Simulation summary

With RPBE//rev-vdW-DF2, we obtain for the reaction Ir(Me-amd)(CO)* → Ir(CO)* + Me-amd* on Ir(111) (Me-amd: N,N'-dimethylacetamidinate) (remark: this method puts whole depositions too far uphill) a reaction energy for separately adsorbed reactants and products of -0.14 eV.